Computed values

Compound; Space group; System; Functional; Result
UH2Br; R-3m; -; r2SCAN+rVV10; "layer electron affinity 3.72 eV; layer thickness between outermost nuclei 7.30 Å; layer strain when freed 0.0 %; layer spacing in the crystal 10.42 Å; shortest contact between layers 3.84 Å"
Ta2Ni3S8 (0 1 0) surface; Pbam, #55; top layer S, then Ni and S; DFT-r2SCAN; calculated gap at face 0.71 eV